DFT results

PBEsol on HSE06 geometries run on diamond cubic Si (Fd-3m, No. 227), pair made of a nitrogen interstitial and substitutional tin, charge 0, spin 1/2, about Cs symmetry, nucleus: Si with 1 N at 1.73 Å and 3 Si at 2.29 to 2.65 Å, with the most spin (remark: sensitive to the k-mesh; the isotropic part lacks core polarization) finished: Si-29 contact hyperfine constant = -113 MHz, ²⁹Si anisotropic hyperfine parameter b (with A∥ = a + 2b) = -27.5 MHz